{"compound": "TaCoNiTi", "space_group": "F-43m", "method": "r2SCAN", "total magnetic moment per atom [μB per atom]": 0.87}
{"compound": "BaSrMnZn2As2O2", "space_group": "I4mm", "method": "r2SCAN", "total magnetic moment per atom [μB per atom]": 0.54}
{"compound": "β-MnB", "system": "AFM ↑↑↓↓", "experimental value": "MnB (Pnma): saturation moment per atom = 0.96 μB (extrapolated to 0 K)", "method": "SOGGA", "total magnetic moment per atom [μB per atom]": 0.00}
{"compound": "VLaO3", "space_group": "C2/m", "method": "HSE06", "total magnetic moment per atom [μB per atom]": 0.00}
{"compound": "CoCuLuBaO5", "space_group": "P4mm", "method": "PBEsol+SOC", "total magnetic moment per atom [μB per atom]": 0.33}
{"compound": "Fe5Co6In", "space_group": "Immm", "system": "+0.8% biaxial strain in the (001) plane", "method": "PBEsol", "total magnetic moment per atom [μB per atom]": 1.95}
{"compound": "PtSn2VSe8", "space_group": "P3m1", "system": "uniaxial strain ∥ [0001]: -1.6%", "method": "r²SCAN+rVV10", "total magnetic moment per atom [μB per atom]": 0.11}
{"compound": "Ni3Co4", "space_group": "I4/mmm", "method": "r2SCAN", "total magnetic moment per atom [μB per atom]": 1.34}